DFT results

| Formula | Space group | Theory | Remark | ΔE_mix vs. R3̄m AgInO₂ and R3̄m AuInO₂ [meV/atom] |
|---|---|---|---|---|
| rhombohedral AgAu₃In₄O₈ | R3̄m, no. 166 | LDA | doubtful: it includes the strain energy of another functional's geometry | -6.904 |